Simulation summary

* PdAgZnTl [F-43m]: r2SCAN density of states within about 0.2 eV of the Fermi level 0.341 states/eV per atom, mean Fermi velocity 9.872 10⁵ m/s, shear modulus (Hill average) 4.53 GPa, Young's modulus (Hill average) 13.40 GPa, elastic constant C11 100.2 GPa, elastic constant C12 98.50 GPa